Computed values

InN (P63mc) with Se on 6.25% of the N sites (2.0×10²¹ cm⁻³), periodic array of neutral dopants, at the undoped r2SCAN lattice, no spin-orbit coupling by HSE06 on r2SCAN geometries (remark: not checked against measurements) → Fermi level above the conduction band edge (undoped host with as many electrons in rigid bands) 2.099 eV, density of states at the Fermi level (undoped host with as many electrons in rigid bands) 2.7e+21 per eV per cm³
bulk CdTe (F-43m) in which 6.25% of the tellurium sites are occupied by bromine (impurity density 9.0×10²⁰ cm⁻³), ordered neutral dopants, r2SCAN+rVV10 lattice parameters of the pristine host, spin-orbit coupling neglected by HSE06 on r2SCAN geometries (remark: not checked against measurements) → Fermi level above the conduction band edge (undoped host with as many electrons in rigid bands) 1.191 eV, density of states at the Fermi level (undoped host with as many electrons in rigid bands) 4.8e+21 per eV per cm³
MgZnO2 (Pmc2₁) with 6.25% In substitution for Mg (1.3×10²¹ cm⁻³), chemically ordered alloy, periodic neutral impurities, r2SCAN lattice of the undoped host, spin-orbit coupling neglected by TASK on r2SCAN geometries (remark: not checked against measurements) → Fermi level above the conduction band edge (undoped host with as many electrons in rigid bands) 1.021 eV, density of states at the Fermi level (undoped host with as many electrons in rigid bands) 2.3e+21 per eV per cm³
bulk GaP (F-43m) in which 3.12% of the phosphorus sites are occupied by tellurium (impurity density 7.7×10²⁰ cm⁻³), periodically repeated neutral dopants, lattice constants fixed at the undoped r2SCAN values, no SOC by DFT (r2SCAN) (remark: not checked against measurements; the sampled k-points may miss some valleys) → Fermi level above the conduction band edge (undoped host with as many electrons in jellium) 0.216 eV
In-doped wurtzite CdS (P6₃mc) with In on 1.39% of the Cd sites (2.8×10²⁰ cm⁻³), ordered neutral dopants, r2SCAN+rVV10 lattice parameters of the pristine host, spin-orbit coupling neglected by TASK on r2SCAN geometries (remark: not checked against measurements) → Fermi level above the conduction band edge 0.524 eV
crystalline InGaZnO4 (R3m) containing 7.7×10²⁰ cm⁻³ of substitutional Br on 1.56% of the O positions, Ga, Zn in separate layers, ordered array of neutral dopants, site adjacent to 1 Ga and 3 Zn atoms, undoped-host r2SCAN cell, SOC off by DFT (r2SCAN) (remark: not checked against measurements) → Fermi level above the conduction band edge (undoped host with as many electrons in rigid bands) 1.000 eV, density of states at the Fermi level (undoped host with as many electrons in rigid bands) 1.5e+21 per eV per cm³
γ-InSe:Br (R3m) with 3.12% of Se replaced by Br (5.3 × 10^20 cm^-3), layered bulk crystal, neutral dopants repeated periodically, site touching 3 In in the upper half of its layer along z, lattice constants of the undoped crystal (r2SCAN+rVV10), site symmetry 3m, SOC excluded by LAK on r2SCAN+rVV10 geometries (remark: not checked against measurements; another form is close in energy, and other methods may prefer it; the sampled k-points may miss some valleys) → Fermi level above the conduction band edge (undoped host with as many electrons in jellium) 0.650 eV
Zn2SnO4 (P4122) with substitutional H_O on 1.56% of O sites, 7.7×10²⁰ /cm³, periodic array of neutral dopants, site beside 3 Zn and 1 Sn, at the undoped r2SCAN lattice, site symmetry 1, no SOC by TASK on r2SCAN geometries (remark: not checked against measurements; the Fermi level is uncertain) → Fermi level above the conduction band edge 0.732 eV
GaN (P63mc) with Zr on 1.39% of the Ga sites (6.1×10²⁰ cm⁻³), periodic array of neutral dopants, at the undoped r2SCAN lattice, no spin-orbit coupling by TASK on r2SCAN geometries (remark: not checked against measurements) → Fermi level above the conduction band edge 0.925 eV
HfS2 (P-3m1) with Br on 5.56% of the S sites (1.7×10²¹ cm⁻³), bulk layered crystal, periodic array of neutral dopants, at the undoped r2SCAN+rVV10 lattice, no spin-orbit coupling by TASK on r2SCAN+rVV10 geometries (remark: not checked against measurements) → Fermi level above the conduction band edge (undoped host with as many electrons in rigid bands) 0.189 eV, density of states at the Fermi level (undoped host with as many electrons in rigid bands) 1.6e+22 per eV per cm³
ZnO (P63mc) with Br on 1.39% of the O sites (5.9×10²⁰ cm⁻³), periodic array of neutral dopants, at the undoped r2SCAN lattice, no spin-orbit coupling by TASK on r2SCAN geometries (remark: not checked against measurements) → Fermi level above the conduction band edge (undoped host with as many electrons in rigid bands) 0.789 eV, density of states at the Fermi level (undoped host with as many electrons in rigid bands) 1.4e+21 per eV per cm³
α-Ga2O3 (R-3c) with Ta at 3.12% of the Ga positions and a dopant density of 1.3 × 10²¹ /cm³, neutral dopant array, unrelaxed cell (undoped r2SCAN lattice), site symmetry 1, SOC off by LAK on r2SCAN geometries (remark: not checked against measurements; another form is close in energy, and other methods may prefer it) → Fermi level above the conduction band edge (undoped host with as many electrons in rigid bands) 1.258 eV, density of states at the Fermi level (undoped host with as many electrons in rigid bands) 2e+21 per eV per cm³
bulk GaP (F-43m) in which 1.56% of the gallium sites are occupied by silicon (impurity density 3.9×10²⁰ cm⁻³), periodically repeated neutral dopants, lattice constants fixed at the undoped r2SCAN values, no SOC by LAK on r2SCAN geometries (remark: not checked against measurements; the sampled k-points may miss some valleys) → Fermi level above the conduction band edge 0.126 eV
heavily arsenic-doped ZnO (P63mc, 2.78% of the zinc replaced, 1.2×10²¹ dopant atoms/cm³), neutral dopants repeated periodically, r2SCAN lattice constants of the undoped host, site symmetry m (Cs), SOC neglected by LAK on r2SCAN geometries (remark: not checked against measurements; another form is close in energy, and other methods may prefer it) → Fermi level above the conduction band edge (undoped host with as many electrons in rigid bands) 1.181 eV, density of states at the Fermi level (undoped host with as many electrons in rigid bands) 2e+21 per eV per cm³
bulk AlP (F-43m) in which 1.56% of the phosphorus sites are occupied by tellurium (impurity density 3.8×10²⁰ cm⁻³), periodically repeated neutral dopants, lattice constants fixed at the undoped r2SCAN values, no SOC by LAK on r2SCAN geometries (remark: not checked against measurements) → Fermi level above the conduction band edge (undoped host with as many electrons in rigid bands) 0.214 eV, density of states at the Fermi level (undoped host with as many electrons in rigid bands) 2.9e+21 per eV per cm³
rutile GeO2 (P42/mnm) with Sb on 6.25% of the Ge sites (2.2×10²¹ cm⁻³), periodic array of neutral dopants, at the undoped r2SCAN lattice, no spin-orbit coupling by HSE06 on r2SCAN geometries (remark: not checked against measurements) → Fermi level above the conduction band edge (undoped host with as many electrons in rigid bands) 1.595 eV, density of states at the Fermi level (undoped host with as many electrons in rigid bands) 2.9e+21 per eV per cm³
Zn2SnO4 (P4122) with substitutional Zr_Zn on 3.12% of Zn sites, 7.7×10²⁰ /cm³, periodically repeated neutral dopants, site with 6 O neighbors and point symmetry 2, r2SCAN lattice constants of the pristine host, no SOC by DFT (r2SCAN) (remark: not checked against measurements; another form is close in energy, and other methods may prefer it) → Fermi level above the conduction band edge 1.362 eV
Br-doped wurtzite CdSe (P6₃mc) with Br on 1.39% of the Se sites (2.4×10²⁰ cm⁻³), ordered neutral dopants, r2SCAN+rVV10 lattice parameters of the pristine host, spin-orbit coupling neglected by TASK on r2SCAN geometries (remark: not checked against measurements) → Fermi level above the conduction band edge (undoped host with as many electrons in rigid bands) 0.683 eV, density of states at the Fermi level (undoped host with as many electrons in rigid bands) 7.1e+20 per eV per cm³
α-Ga2O3 (R-3c) with Hf at 6.25% of the Ga positions and a dopant density of 2.6 × 10²¹ /cm³, periodically repeated neutral dopants, lattice constants fixed at the undoped r2SCAN values, no SOC by LAK on r2SCAN geometries (remark: not checked against measurements) → Fermi level above the conduction band edge (undoped host with as many electrons in rigid bands) 1.784 eV, density of states at the Fermi level (undoped host with as many electrons in rigid bands) 3e+21 per eV per cm³
Zn2SnO4 (P4122) with Al on 3.12% of the Zn sites (7.7×10²⁰ cm⁻³), periodic array of neutral dopants, site beside 6 O, at the undoped r2SCAN lattice, no spin-orbit coupling by TASK on r2SCAN geometries (remark: not checked against measurements) → Fermi level above the conduction band edge (undoped host with as many electrons in rigid bands) 0.888 eV, density of states at the Fermi level (undoped host with as many electrons in rigid bands) 1.6e+21 per eV per cm³
InN:O (P6₃mc) with [O] = 8.9×10²⁰ cm⁻³ (2.78% of N sites), periodically repeated neutral dopants, lattice constants fixed at the undoped r2SCAN values, no SOC by HSE06 on r2SCAN geometries (remark: not checked against measurements) → Fermi level above the conduction band edge 1.582 eV
ZnTe (F-43m) with Al on 6.25% of the Zn sites (1.1×10²¹ cm⁻³), periodic array of neutral dopants, at the undoped r2SCAN+rVV10 lattice, no spin-orbit coupling by DFT (r2SCAN) (remark: not checked against measurements; the sampled k-points may miss some valleys) → Fermi level above the conduction band edge 0.649 eV
MgZnO2 (Pmc21) with F on 6.25% of the O sites (2.6×10²¹ cm⁻³), ordered alloy, periodic array of neutral dopants, site beside 2 Mg and 2 Zn, at the undoped r2SCAN lattice, site symmetry m, no spin-orbit coupling by LAK on r2SCAN geometries (remark: not checked against measurements; another form is close in energy, and other methods may prefer it) → Fermi level above the conduction band edge 1.513 eV
bulk BP (F-43m) in which 1.56% of the boron sites are occupied by silicon (impurity density 6.7×10²⁰ cm⁻³), periodically repeated neutral dopants, lattice constants fixed at the undoped r2SCAN values, no SOC by HSE06 on r2SCAN geometries (remark: not checked against measurements) → Fermi level above the conduction band edge 0.197 eV
BP (F-43m) with Si on 3.12% of the B sites (1.3×10²¹ cm⁻³), periodic array of neutral dopants, at the undoped r2SCAN lattice, no spin-orbit coupling by HSE06 on r2SCAN geometries (remark: not checked against measurements) → Fermi level above the conduction band edge (undoped host with as many electrons in rigid bands) 0.310 eV, density of states at the Fermi level (undoped host with as many electrons in rigid bands) 6.9e+21 per eV per cm³
In-doped wurtzite CdS (P6₃mc) with In on 2.78% of the Cd sites (5.5×10²⁰ cm⁻³), ordered neutral dopants, r2SCAN+rVV10 lattice parameters of the pristine host, spin-orbit coupling neglected by LAK on r2SCAN geometries (remark: not checked against measurements) → Fermi level above the conduction band edge (undoped host with as many electrons in rigid bands) 0.887 eV, density of states at the Fermi level (undoped host with as many electrons in rigid bands) 1.3e+21 per eV per cm³
InGaZnO4 in the R3m structure with 11.1% Lu occupancy of the Zn positions (dopant density 1.4×10²¹ cm⁻³), Ga/Zn layer-ordered crystal, periodic neutral dopants, pristine r2SCAN cell, no SOC by HSE06 on r2SCAN geometries (remark: not checked against measurements) → Fermi level above the conduction band edge (undoped host with as many electrons in rigid bands) 1.329 eV, density of states at the Fermi level (undoped host with as many electrons in rigid bands) 2e+21 per eV per cm³
In2O3 in the Ia-3 structure with 2.08% substitution of O by Br (9.5×10²⁰ cm⁻³), periodically repeated neutral dopants, lattice constants fixed at the undoped r2SCAN values, no SOC by LAK on r2SCAN geometries (remark: not checked against measurements) → Fermi level above the conduction band edge 1.161 eV
cubic BN (F-43m) with S on 3.12% of the N sites (2.7×10²¹ cm⁻³), periodic array of neutral dopants, at the undoped r2SCAN lattice, no spin-orbit coupling by HSE06 on r2SCAN geometries (remark: not checked against measurements) → Fermi level above the conduction band edge (undoped host with as many electrons in rigid bands) 0.762 eV, density of states at the Fermi level (undoped host with as many electrons in rigid bands) 5.7e+21 per eV per cm³
Cl-doped wurtzite CdSe (P6₃mc) with Cl on 1.39% of the Se sites (2.4×10²⁰ cm⁻³), ordered neutral dopants, r2SCAN+rVV10 lattice parameters of the pristine host, spin-orbit coupling neglected by DFT (r2SCAN) (remark: not checked against measurements) → Fermi level above the conduction band edge (undoped host with as many electrons in rigid bands) 0.813 eV, density of states at the Fermi level (undoped host with as many electrons in rigid bands) 6.7e+20 per eV per cm³
GaP (F-43m) with Se on 3.12% of the P sites (7.7×10²⁰ cm⁻³), periodic array of neutral dopants, at the undoped r2SCAN lattice, no spin-orbit coupling by DFT (r2SCAN) (remark: not checked against measurements; the sampled k-points may miss some valleys) → Fermi level above the conduction band edge 0.224 eV
antimony-doped Si3Ge (P-4m2) containing 1.9×10²⁰ cm⁻³ of substitutional Sb_Ge (1.56% of that sublattice), chemically ordered alloy, periodic neutral impurities, r2SCAN lattice of the undoped host, spin-orbit coupling neglected by LAK on r2SCAN geometries (remark: not checked against measurements; the sampled k-points may miss some valleys) → Fermi level above the conduction band edge 0.209 eV